{"compound": "Zn3CdSeTe3", "space_group": "Amm2", "method": "LDA", "remark": "doubtful: the gap is so narrow that the bands may be crossed or inverted", "computed smallest direct gap [eV]": 0.089}
{"compound": "Zn4Hg2Cd2SeS7", "space_group": "Pm", "system": "+4.5% shear strain between [010] and [001]", "method": "r²SCAN", "computed smallest direct gap [eV]": 1.090}
{"compound": "C3HClTe3", "space_group": "P2_1/c", "system": "at 4 GPa", "method": "HSE06+D3(BJ)", "computed smallest direct gap [eV]": 1.357}
{"compound": "rhombohedral AlBiO3", "space_group": "R3c", "system": "-0.5% biaxial strain in the (11-20) plane", "method": "GGA-PBEsol", "computed smallest direct gap [eV]": 2.854}
{"compound": "Mn2CaO5", "space_group": "Pmmn", "system": "+1% uniaxial strain along [001]", "method": "HSE", "computed smallest direct gap [eV]": 1.991, "largest atomic spin magnetic moment [Bohr magnetons]": 2.832}
{"compound": "LiBa2Fe2N3", "space_group": "C2/c", "method": "HSE", "computed smallest direct gap [eV]": 1.950, "largest atomic spin magnetic moment [Bohr magnetons]": 3.187}
{"compound": "C13H6F4O4Se", "space_group": "P2_12_12_1", "method": "HSE06+D3(BJ)", "computed smallest direct gap [eV]": 3.639, "G_Hill [GPa]": 4.04, "E_Hill [GPa]": 10.61, "ν (Hill average)": 0.312}
{"compound": "C4H4O2", "space_group": "P21", "method": "r2SCAN0", "computed smallest direct gap [eV]": 6.013}
{"compound": "Al5AsSb4", "space_group": "I-4", "method": "HSE", "computed smallest direct gap [eV]": 2.240}
{"compound": "Zr2SrCaO6", "space_group": "I-42m", "system": "at 4 GPa", "method": "GW (G0W0@HSE06)", "computed smallest direct gap [eV]": 6.066}
{"compound": "CdSn2O3", "space_group": "P4mm", "method": "HSE06+D3(BJ)", "computed smallest direct gap [eV]": 1.361}
{"compound": "H4GeNI3", "space_group": "R3", "method": "LDA", "remark": "doubtful: it relaxed to a cell whose proportions differ from the given one's by over 8%", "computed smallest direct gap [eV]": 0.753}